Simulation summary

When an H atom (of a hydroxyl; nearest O at 0.973 and 1.95 Å; its O has Zn at 2.02 Å (which has 5 O), Zn at 2.06 Å (5 O), In at 2.22 Å (6 O)) at interstitial H (charge -1; as a hydroxyl; nearest metals Zn at 2.4 Å, Zn at 2.5 Å, Ga at 2.5 Å, Ga at 2.5 Å and In at 2.8 Å) in InGaZnO$_4$ with an amorphous structure is calculated with r2SCAN meta-GGA (remark: such values missed their lab check, which had only other elements; a learned potential made the glass; metals trap two of the electrons, and in HSE06 such forms are almost never as stable as charge +1), the quadrupole coupling C_Q of ²H is 0.264 MHz and the field-gradient asymmetry η is 0.04.